First-principles data

When Zr3Fe2Au(101) surface in #123 (5.9 Å thin film) is calculated with MACE-MPA-0 (machine-learned potential), the E_surf is 1.82 J m⁻². When Ca2Pd6Ge3(10-10) surface in #189 (6.3 Å thin film) is calculated with PET-OMAD-S (machine-learned potential), the E_surf is 1.06 J m⁻². When a Zn substitutional on Pd (Zn_Pd) (next to 2 In and 10 Pd) in Pd5In in #155 (1-in-20 replacement) is calculated with r²SCAN (remark: doubtful), the average DOS within approximately ±0.4 eV of the Fermi level is 0.620 states/eV per atom. We ran PBEsol on Mo5Ag2 in #139 and found that its stiffness matrix element C33 is 174.0 GPa, its stiffness matrix element C44 is 92.46 GPa and its Poisson's ratio (Voigt–Reuss–Hill average) is 0.360.